K3InCl6 (P21/c); r2SCAN+rVV10 shifted to the HSE06 gap; static refractive index n(0) 1.67; high-frequency dielectric constant 2.79; n at 589 nm 1.70; optical anisotropy Δn in the long-wavelength limit 0.007; birefringence at 589 nm 0.007; constringence 41
AgBiZnF6 (P-31c, trigonal); r2SCAN shifted to the HSE06 gap + SOC; static refractive index n(0) 1.68; high-frequency dielectric constant 2.81; n at 589 nm 1.71; optical anisotropy Δn in the long-wavelength limit 0.064; birefringence at 589 nm 0.066; constringence 32
o-lithium borohydride; r2SCAN shifted to the HSE06 gap; static refractive index n(0) 1.55; high-frequency dielectric constant 2.40; n at 589 nm 1.56; optical anisotropy Δn in the long-wavelength limit 0.018; birefringence at 589 nm 0.019; constringence 51
tetragonal strontium stannate (I4/mcm, tetragonal); r2SCAN shifted to the HSE06 gap; static refractive index n(0) 1.92; high-frequency dielectric constant 3.68; n at 589 nm 1.96; optical anisotropy Δn in the long-wavelength limit 0.010; birefringence at 589 nm 0.009; constringence 34
NaLiTiN2 (C2/m, monoclinic); r2SCAN shifted to the HSE06 gap; static refractive index n(0) 2.26; high-frequency dielectric constant 5.11; n at 589 nm 2.39; optical anisotropy Δn in the long-wavelength limit 0.221; birefringence at 589 nm 0.268; constringence 12
Zn2(SeO4)(TeO3) (P2_1, monoclinic); r2SCAN shifted to the HSE06 gap; static refractive index n(0) 1.86; high-frequency dielectric constant 3.45; n at 589 nm 1.89; optical anisotropy Δn in the long-wavelength limit 0.033; birefringence at 589 nm 0.036; constringence 37
Li4Tb3ErS8 (R-3m, rhombohedral); r2SCAN shifted to the HSE06 gap; static refractive index n(0) 2.33; high-frequency dielectric constant 5.45; n at 589 nm 2.45; optical anisotropy Δn in the long-wavelength limit 0.098; birefringence at 589 nm 0.120; constringence 15
ammonium dithiocarbamate (Pca2_1, orthorhombic); r2SCAN+rVV10 shifted to the HSE06 gap; static refractive index n(0) 1.90; high-frequency dielectric constant 3.59; n at 589 nm 1.96; optical anisotropy Δn in the long-wavelength limit 0.179; birefringence at 589 nm 0.210; constringence 19
Ba2Sr4N3I3 (P-3m1, trigonal); r2SCAN+rVV10 shifted to the HSE06 gap; static refractive index n(0) 2.25; high-frequency dielectric constant 5.05; n at 589 nm 2.40; optical anisotropy Δn in the long-wavelength limit 0.049; birefringence at 589 nm 0.063; direct absorption edge (α = 1 μm⁻¹) 2.74 eV
Ag2Mg(SeO3)2 (C2/m); r2SCAN shifted to the HSE06 gap; static refractive index n(0) 2.05; high-frequency dielectric constant 4.21; n at 589 nm 2.11; optical anisotropy Δn in the long-wavelength limit 0.231; birefringence at 589 nm 0.253; constringence 24
Fr2AgF6 (I4/mmm); r2SCAN shifted to the HSE06 gap; static refractive index n(0) 1.69; high-frequency dielectric constant 2.86; n at 589 nm 1.66; optical anisotropy Δn in the long-wavelength limit 0.008; birefringence at 589 nm 0.153; direct absorption edge (α = 1 μm⁻¹) 2.02 eV
CrW3O12 (P1, triclinic); r2SCAN shifted to the HSE06 gap; static refractive index n(0) 2.38; high-frequency dielectric constant 5.67; n at 589 nm 2.53; optical anisotropy Δn in the long-wavelength limit 0.172; birefringence at 589 nm 0.207; constringence 11